1. LaY2H6 (space group Immm): DFT-r2SCAN net magnetic moment μ 0.00 Bohr magnetons per atom
2. Cs2AgO(NO3) (space group Pca21, #29): DFT-HSE06 theoretical bandgap 2.35 eV
3. GeMoSe5 (space group P-1, #2): r2SCAN+rVV10 theoretical direct band gap 0.72 eV
4. Cr7N (space group P-1): DFT-r2SCAN density ρ 6.32 g/cm3, energy above the lowest-energy combination of other phases 138 meV/atom, cohesive energy (E_coh) 3.73 eV/atom, density of states at the Fermi level 0.24 per eV per atom
5. Tl2WO6 (space group Pbca, #61): DFT-r2SCAN density ρ 9.58 g/cm3, cohesive energy (E_coh) 4.68 eV/atom
6. Ge2Sb4Se3 (space group P-3m1, #164): r2SCAN+D4 formation energy -0.10 eV/atom
7. Cu5Ti6Ta6O29(OH) (space group P1): DFT-HSE06 theoretical bandgap 2.48 eV
8. LiMg2CoFeS5 (space group C2, #5): DFT-r2SCAN net magnetic moment μ 0.20 Bohr magnetons per atom
9. calcite-type VBO3, u: 8.1, double counting: following, bands: pbesol, kelvin: 600: PBEsol+DMFT at 600 K with U = 8.1 eV, paramagnetic theoretical paramagnetic-phase band gap from dynamical mean-field theory 2.4 eV, largest long-lived local moment along one axis in paramagnetic DMFT 1.98 μ_B, largest single-axis instantaneous local moment from dynamical mean-field theory 2.14 μ_B
10. Co4Sn (space group R-3m): DFT-r2SCAN bulk modulus B_0 150 GPa
11. anti-CdCl2-type Cs2O (space group R-3m, #166): SCAN formation energy -1.14 eV/atom [experiment: formation enthalpy = -82.1 kcal/mol (298 K)]
12. CoVMoN4 (space group P4122, #91): DFT-r2SCAN net magnetic moment μ 0.00 Bohr magnetons per atom